According to r²SCAN on PBEsol geometries, randomly distributed Cl_N substitutional defects in dimolybdenum nitride [I4₁/amd] (12.0 per 100 lattice sites, or 36% of the N sites) (remark: the perfect host distorts too; even the perfect host changes shape in PBEsol, so it may not keep this structure; the lattice partly rebuilt itself on relaxing; a cell changed shape, which a film might not allow; not fully relaxed) has a density of states at the Fermi level of 0.56 states/(eV atom). According to r²SCAN+rVV10, the reaction O-H* + Ta(NMe2)5 → O-Ta(NMe2)4* + HNMe2 (Ta(NMe2)5 = pentakis(dimethylamido)tantalum) on Cu2O(100) with 5.6 bridging OH per nm² (a model of copper's native oxide) (1.43 nm² cell) has a length of the new Ta-O bond in the product of 1.95 Å. At the r²SCAN+rVV10 level, Na single atom on defective free-standing 1H-MoSe₂ monolayer with one missing Mo atom (where it lands) shows a Bader charge of Na of 0.89 e, a Hirshfeld moment of Na of 0.00 μB, a net spin moment of 1 μB and a shortest Na-Se distance of 2.80 Å. At the ωB97M-V/C-PCM//B3LYP-D4 level, GeCl₂(OH)–OGeH₃ + H₃O⁺(aq) (Ge–O acid hydrolysis, GeO₂ cluster model) (3 further explicit waters, etchant at 1 mol/L, associative path) (remark: this method missed its lab check) shows a Gibbs energy barrier at 25 °C (largest rise from the reactants or any minimum reached first) of 63.8 kJ/mol and a log10 of the Eyring rate per bond in s⁻¹ (25 °C, 1 mol/L of etchant) of 1.6. According to r²SCAN+rVV10, the clean Mo(100) surface after uptake of 1.3 Cl atoms/nm² (0.79 nm² cell) (remark: a rebuilt layer, which a real surface needn't reach; r2SCAN+rVV10's magnetism here may be an artefact) has a mean Bader charge before the modification (surface Mo bonded to 1 Cl of the added atoms) of -0.10 e, a mean Bader charge after the modification (surface Mo bonded to 1 Cl of the added atoms) of 0.20 e, a mean length of the intact back bonds to Mo before the modification (surface Mo bonded to 1 Cl of the added atoms) of 2.692 Å and a mean length of the intact back bonds to Mo after the modification (surface Mo bonded to 1 Cl of the added atoms) of 2.729 Å. According to RPBE//r²SCAN+rVV10, (cyclopentadienyl)tris(dimethylamido)hafnium adsorbed on clean Cu(111) surface (0.88 nm² cell) (remark: not checked against measurements; crowded by its periodic images) has a molecular adsorption energy (negative if bound) of 2.19 eV. At the transition-state theory on rev-vdW-DF2//r²SCAN+rVV10 level, the reaction GeH3SiH3(g) + H* → SiH3* + GeH4(g) (exchange with a surface group; the two bonds swap partners) at a surface Ge atom next to Ge on H-terminated Si(001)-(2×1) (2.36 nm² cell) (remark: not checked against measurements) shows a log10 of the rate of crossing the barrier in s⁻¹ (from the gas at 1 Torr, per free site, 400 °C) of -10.1, a log10 of the rate of crossing the barrier in s⁻¹ (from the gas at 1 Torr, per free site, 600 °C) of -7.1, a log10 of the rate of crossing the barrier in s⁻¹ (from the gas at 1 Torr, per free site, 800 °C) of -5.2, a log10 of the rate of crossing the barrier in s⁻¹ (from the gas at 1 Torr, per free site, 1000 °C) of -3.8, a log10 of the rate constant of crossing the barrier in s⁻¹ (from the adsorbed state, 400 °C) of -1.4 and a log10 of the rate constant of crossing the barrier in s⁻¹ (from the adsorbed state, 600 °C) of 2.0. At the RPBE//rev-vdW-DF2 level, AlCl₄ on Al/Ir-terminated IrAl(110) (remark: the same calculation in rev-vdW-DF2 missed its lab check) shows a formation energy (against Al(s), HCl(g) and H2(g)) of -4.08 eV. At the transition-state theory on ωB97M-V//r²SCAN+rVV10 level, the reaction O-H* + Ru(chd)(CO)3 → O-Ru(CO)3(chd·H)* (Ru(chd)(CO)3 = tricarbonyl(1,3-cyclohexadiene)ruthenium) at a full inhibitor layer of (dimethylamino)trimethylsilane (bound by SiMe3(NMe2) + H* → SiC3H9* + C2H7N; 2.8 per nm²) on amorphous SiO₂ with 4.1×10¹⁴ OH/cm² (1.45 nm² cell, gas at 10 Pa) (remark: not checked against measurements; from a constrained structure, not a true saddle; one patch of a glass that a learned potential made; the final products' energy is unknown; the slab has a lower form; with estimated vibrations) shows a log10 of the net rate per site in s⁻¹, ignoring competing reactions (150 °C) of -50.7, a log10 of the net rate per site in s⁻¹, ignoring competing reactions (250 °C) of -41.3 and a log10 of the net rate per site in s⁻¹, ignoring competing reactions (350 °C) of -34.9. At the HSE06 on r²SCAN+rVV10 geometries level, polar o-ZrO₂ co-doped on the cation sublattice with Y (3.12%) and Ta (3.12%) (stress-free, one quasi-random Zr30YTaO64 cell, lowest unconstrained path found for polarization reversal in 32 formula units) shows a calculated band gap (at the transition state) of 5.5 eV. At the r²SCAN+rVV10 level, the polar Pca2₁ phase of HfO₂ with 3.12 cat.% Sr and compensating vacancies on 1.56% of O sites ((111) film at +2% biaxial strain, one quasi-random Hf31SrO63 cell, uniform polarization reversal through the tetragonal structure) (remark: not checked against measurements; the tetragonal structure is no minimum here, so the path may pass by others) shows a switching barrier of 51.3 meV per formula unit, an energy of the reversed state relative to the start, with the dopants left in place of 19.7 meV per formula unit, a spontaneous polarization (half the charge switched along c) of 44.0 μC/cm² and a spontaneous polarization (normal to the film) of 25.0 μC/cm². According to PBEsol on r²SCAN+rVV10 geometries, an O vacancy at the 180° domain wall on (010) in polar orthorhombic (Pca2₁) HfO₂ (with the tetragonal pattern reversed and the polar layers in register, which is locally Pbca, charge 0, defect at (0.25, 0.75, 0.25) of the non-polar parent's cell, 3-fold O site, one defect per 53 Å² of wall) (remark: not checked against measurements) has a binding energy to the wall (positive if they attract) of 0.014 eV and a size of its energy difference between the two domains of 0.000 eV. According to r²SCAN+rVV10, the etch step (*Si)2Si(OH)2 + HF(g) → (*Si)SiF(OH)2 + *SiH (HF breaking the Si-Si back bond; once the site has reacted with 1 H2O) on Si(111) whose top-layer Si atoms each carry one H (1.15 nm² cell) has a zero-point correction to the activation barrier (from the adsorbed state) of -0.16 eV, a zero-point correction to the transition-state energy (relative to the separated reactants) of -0.06 eV, a zero-point correction to the adsorption energy before reaction of 0.1 eV and a zero-point correction to the reaction energy (from the separated reactants to the product) of 0.02 eV. According to rev-vdW-DF2, SO₂ on Ru(0001)-(1×1)-H with H in fcc hollow sites (coverage 0.99 per nm², intact) (remark: a bond of the surface opens) has a shortest bond from adsorbate S to surface Ru of 2.32 Å. At the r²SCAN+rVV10 level, the reaction Al-O + HF → Al-F + H-O of one molecule with one Al-O bond in amorphous Al2O3 (at one 1.88 Å bond picked for a low transition state, with the attacked Al bonded to 5 O, and the leaving O to 3 Al at angles of 94° and 131° to the bond, in the product) (remark: a learned potential made the glass; other bonds change too) shows a distance from the attacked Al to the leaving O of 2.38 Å, a distance from the attacked Al to the molecule's F of 1.94 Å, a distance from the molecule's F to the transferred H of 2.60 Å and a distance from the leaving O to the transferred H of 0.98 Å. At the r²SCAN level, C solute at the Ir Σ5(210)[001] STGB (fcc) (interstitial, 3.03 solute atoms per nm²) shows a shortest C-Ir distance of 2.04 Å, a Bader charge of the C solute of -0.62 e and an expansion normal to the boundary, relative to the clean one of 0.15 Å.